Compound & Case & Method & N↑ − N↓ in the atom's Voronoi cell [electrons] \\
\hline
silicon-I & complex of a C substitutional and the Cr interstitial (C$_{\mathrm{Si}}$–Cr$_{\mathrm{i}}$), charge 0, spin 2, about Cs symmetry, nucleus: Si with 1 C at 1.94 Å, 3 Si at 2.33 to 2.48 Å and 1 Cr at 2.56 Å, 2.56 Å from the atom with the most spin, mean of 2 alike & DD-PBE0 on HSE06 geometries & 0.043 \\